At the DFT-r2SCAN level, cubic ordered Ta₀.₇₅Nb₀.₂₅ (space group Fm3̄m) shows a mean atomic volume of 18 Å³/atom. At the RPBE level, tetragonal OsTcO₆ (osmium technetium oxide) (space group P4/mmm) shows a mean atomic volume of 14 Å³/atom. At the DFT-PBE level, rhombohedral Bi₄Te₂Se (space group R3̄m) shows a mean atomic volume of 35 Å³/atom. At the Tersoff (force field) level, Si3Ge5 (space group Cm) (+1.5% biaxial strain in the (001) plane) shows a mean atomic volume of 22 Å³/atom.